Computed values

Formula; Space group; System; Theory; Remark; Result
Ru; P63/mmc, no. 194; cleavage fracture on a (0001) plane decorated with In_Ru substitutional defects, Γ_In = 3.95 nm⁻² (1 per 4 primitive 2D cells), cell charge q = 0, cleaved between atomic planes spaced by 2.13 Å; PBEsol on rescaled r2SCAN geometries; "the same calculation in r2SCAN missed its lab check; may be of another magnetic state"; "change in the relaxed work of separation per In atom (its segregation energy from the crystal to the new surface, negative if it embrittles) -2.42 eV; relative change in the relaxed work of separation (from the pure crystal's) -25.2 %"
monoclinic HfO2; P21/c, no. 14; Va(O)-Ca(Hf) complex, charge -2, on the O site with 3 Hf at 2.04 to 2.14 Å, atom: O with 2 Hf at 1.96 to 2.05 Å and 1 Ca at 2.20 Å, 2.2 Å from the defect; HSE06 ΔSCF on r2SCAN geometries; such values missed their lab check; "core-level O 1s binding-energy shift (relative to the same site in the perfect crystal) -1.10 eV; core-level O 1s binding-energy shift (relative to the mean over O's sites in the perfect crystal) -1.36 eV"
TiBr4* + SiH3* → TiBr3* + SiH3Br* on Si/Ti-terminated C54-phase TiSi2(131), indexed in the a < b < c setting; -; -; RPBE//rev-vdW-DF2; a lower path, on which other bonds change too, may exist; activation barrier from the separately adsorbed reactants 0.96 eV
(1,3-cyclohexadiene)(methylcyclopentadienyl)iridium adsorbed on Ir(111), with a quarter layer of O in fcc hollows (2×2); -; coverage 0.98 per nm², intact; r2SCAN+rVV10; "not checked against measurements; partly dissociated, with a bond stretched by over 18%; a bond of the surface opens"; adsorption energy (negative if bound) -2.20 eV
an extra Ni atom in amorphous Y2O3; -; charge +2, Fermi level at mid-gap, mean over cells' lowest sites; DFT-r2SCAN; "not checked against measurements; a learned potential made the glass; the glass settled further in some cells"; "solution energy (against bulk Ni) 1.31 eV; solution energy (against a free Ni atom) -3.28 eV"
substitutional Al on a Ti site at the C54 TiSi2(001)/N-terminated wurtzite AlN(000-1) coincidence interface; -; 1 solute per 0.79 nm², 4:9 surface-cell coincidence, twist 0.1°, AlN strain 2.5% and 1.9%, axes set so that a < b < c; DFT-PBEsol; "not checked against measurements; an idealized interface, with no sites tried inside the AlN"; segregation energy from a substitutional site in bulk TiSi2 (negative if bound) (most stable site) -2.05 eV
CH3CH2O on Rh(111) in the presence of preadsorbed EtCp (1.9 ligands/nm²); -; in-plane cell area 1.57 nm²; r2SCAN+rVV10//rev-vdW-DF2; "the same calculation in rev-vdW-DF2 missed its lab check on clean surfaces; the slab's lower magnetic state isn't used"; formation energy (against CH4(g), H2O(g) and H2(g)) 1.51 eV
α-quartz SiO2; P3221, no. 154; Na(i)-Mg(Si) complex, charge 0, spin 1/2, about C1 symmetry, nucleus: O with 2 Si at 1.62 Å, 2.6 Å from the atom with the most spin; DFT-HSE06; -; net p spin on the atom (in its PAW sphere) 0.028 electrons